First-principles data

HISS gives an O vacancy defect near the interface of an amorphous Al2O3 film with a β-Ga2O3(-201) substrate (distance to interface 1 = 1.1 Å, in a-Al2O3, Al coordination number 3) (remark: one site in one model; shallow levels aren't counted; a lower structure may be missing) an equilibrium charge state for EF at EV of β-Ga2O3 of 2 e and an equilibrium charge state for EF at EC of β-Ga2O3 of 0.00 e.

HISS predicts that an O vacancy defect near the interface of an amorphous SiO2 film with a β-Ga2O3(-201) substrate (distance to interface 2 = 3.1 Å, in a-SiO2, Si coordination number 2) (remark: one site in one model; shallow levels aren't counted; includes a wider rearrangement of the stack; its rebonding leaves an atom further out short of a bond) has an equilibrium charge state for EF at EV of β-Ga2O3 of 2 e and an equilibrium charge state for EF at EC of β-Ga2O3 of 0.00 e.